Calculated properties

a mean-field microkinetic model on optB88-vdW//rev-vdW-DF2 (worse than guessing on published processes) run on thermal ALD of Mo on Mo(110) from MoO2I2, then NH3, doses: 10 Pa for 2 s then 100 Pa for 10 s, with 5 s purges (remark: this model missed its lab check; saturation is unsure, as dense layers rebuild the surface; no growth of Mo, with solid MoO2 favoured; that may be false, as this functional puts deposition too far uphill) finished: net Mo growth per cycle (400 °C) = 0.00 atoms/nm²